Calculated properties

formula	case	functional	remark	ΔE of dissociation at 0 K [eV]
gas-phase dissociation SiH3(dmae)⁺ (rearranged) → SiH3⁺ + dmae	dmae: 2-dimethylaminoethoxo	ωB97M-V//ωB97X-D3(BJ)	not checked against measurements	5.10
gas-phase dissociation In(NEtMe)2⁺ → In(NEtMe)⁺ + NEtMe	-	ωB97M-V//ωB97X-D3(BJ)	not checked against measurements; the ion is at best metastable	1.42
unimolecular decomposition Se(NH₂)₂⁻ → NH₂ + Se(NH₂)⁻ in vacuum	-	ωB97M-V//ωB97X-D3(BJ)	not checked against measurements; the ion is at best metastable; a dipole-bound anion wouldn't show in this basis	0.69
anion dissociation (SbO(OH)⁻ → Sb(OH)⁻ + O, gas phase)	-	ωB97M-V//ωB97X-D3(BJ)	not checked against measurements	4.96
gas-phase dissociation ZnCpEt⁺ (rearranged) → ZnCp + C2H5⁺	-	ωB97M-V//ωB97X-D3(BJ)	not checked against measurements	2.69
Ag + Br⁻ dissociation channel of gas-phase AgBr⁻	-	ωB97M-V//ωB97X-D3(BJ)	not checked against measurements	1.07
the gas-phase dissociation ZnEt2(py)⁻ → ZnEt(py) + C2H5⁻	py: pyridine	ωB97M-V//ωB97X-D3(BJ)	not checked against measurements	3.44
anion dissociation (MgClI⁻ → MgI⁻ + Cl, gas phase)	-	ωB97M-V//ωB97X-D3(BJ)	not checked against measurements	4.04
gas-phase dissociation TiCpCl2⁻ → TiCl2 + Cp⁻	-	ωB97M-V//ωB97X-D3(BJ)	not checked against measurements	3.72
gas-phase dissociation ZnMe(SiCl3)⁺ → Zn(SiCl3)⁺ + CH3	-	ωB97M-V//ωB97X-D3(BJ)	not checked against measurements	1.32
the gas-phase dissociation PH2I⁺ → PH2 + I⁺	-	ωB97M-V//ωB97X-D3(BJ)	not checked against measurements	3.15
gas-phase dissociation Hacac⁺ → CH3CCHC(O)CH3⁺ + OH	parent molecule: acetylacetone (enol)	ωB97M-V//ωB97X-D3(BJ)	not checked against measurements	3.87